Computed values

Formula, Space group, System, Theory, Result
Ta2NbRu, P4/mmm, -1.5% biaxial strain in the (100) plane, PBEsol, lowest ω_opt(Γ) (< 0 if imaginary) 125.1 cm^-1
Ti2Tl, I4/mmm, -, r2SCAN, lowest ω_opt(Γ) (< 0 if imaginary) 150.5 cm^-1
Rb2NbCl3F, #71, -, PBEsol, lowest ω_opt(Γ) (< 0 if imaginary) 38.88 cm^-1
MoNb2TaC4, Pmm2, -, PET-OMat-S (machine-learned potential), lowest ω_opt(Γ) (< 0 if imaginary) 87.78 cm^-1
Sr3S2Te, #164, -, PBEsol, lowest ω_opt(Γ) (< 0 if imaginary) 76.90 cm^-1; average electronic part of the relative permittivity 5.469; average lattice thermal conductivity at 300 K 3.956 W/(m K); κL perpendicular to c at 300 K 3.823 W/(m K); κL along the c axis at 300 K 4.221 W/(m K); isotropic average of the lattice thermal conductivity tensor at 300 K in the absence of isotopic disorder 4.001 W/(m K)
Ti2Au, I4/mcm, -, PBEsol, lowest ω_opt(Γ) (< 0 if imaginary) 69.15 cm^-1
SnInBiSe, #156, -, rev-vdW-DF2, lowest ω_opt(Γ) (< 0 if imaginary) 30.75 cm^-1
Hg4LaCd, #123, fixed Mg4LaCd cell, PBEsol, lowest ω_opt(Γ) (< 0 if imaginary) 30.84 cm^-1
Co4Ti3Mn, Im-3m, -, PET-OMat-S (machine-learned potential), lowest ω_opt(Γ) (< 0 if imaginary) 127.5 cm^-1
TiS2, #61, -, GFN1-xTB (tight binding), lowest ω_opt(Γ) (< 0 if imaginary) 95.47 cm^-1
D022 VPt3, I4/mmm, -, r2SCAN, lowest ω_opt(Γ) (< 0 if imaginary) 109.9 cm^-1
Al2InGaN4, Amm2, -, HSE06, lowest ω_opt(Γ) (< 0 if imaginary) 117.0 cm^-1